Task: estimate the r2SCAN result for RhNiMg4 (Cmmm) (ε_biax = -1% in the (010) plane).
Answer: longest Rh bond length in the first coordination shell 2.646 Å and strain component in the direction normal to (010) 0.653 %

In experiments on CaO (Fm-3m), the electronic permittivity is 3.28 (square of refractive index) and the refractive index is 1.837 (lime, cubic, at 589 nm).
Q: What does r2SCAN+D3(BJ)-ATM give for CaO?
A: The ⟨ε∞⟩ is 3.528, the polarization-averaged long-wavelength refractive index is 1.878 and the extraordinary minus ordinary refractive index is 0.000.